{"compound": "At₂F₃Tl₅", "space_group": "C2/m, #12", "method": "r2SCAN shifted to the HSE06 gap with spin–orbit coupling", "calculated offset of the absorption onset above the band gap [eV]": 0.55, "threshold energy for direct absorption of 10 per micrometer [eV]": 2.29, "α at 589 nm (direct transitions only) [per μm]": 0.58, "maximum theoretical PV efficiency for a 0.5-micrometer-thick absorber (direct absorption only) [%]": 14.3}
{"compound": "Ac₂KS₆U", "space_group": "R3, #146", "method": "r2SCAN+rVV10", "separation of the two highest valence bands in the VBM spin channel [eV]": 0.58, "energy offset to the valence-band maximum of the other spin channel [eV]": 0.59}